First-principles data

MACE-MPA-0 (machine-learned potential) predicts that Hg2Nb2O7 in Fd-3m (-0.5% biaxial strain in the (001) plane) (remark: without LO-TO splitting) has a highest-frequency Γ mode without LO–TO splitting of 817 1/cm. DFT (PBE) gives CdSn$_{2}$CaO$_{4}$ in Pm (remark: doubtful) a CBM effective mass of 0.62 m_e. DFT-LDA predicts that Co$_{2}$NiSiGe in P$\bar{6}$m2 (+1.5% biaxial strain in the (0001) plane) has a calculated E$_{g}$ of 0.00 eV. DFT (PBEsol) predicts that sodium lanthanum titanate (NaLaTi$_{2}$O$_{6}$) in P4/mmm has a Hill-averaged shear modulus G$_{H}$ of 99.21 GPa, a VRH-averaged elastic modulus E of 253.9 GPa, an elastic stiffness constant C$_{11}$ of 348.3 GPa, an elastic stiffness constant C$_{12}$ of 91.72 GPa and an elastic stiffness constant C$_{13}$ of 127.2 GPa.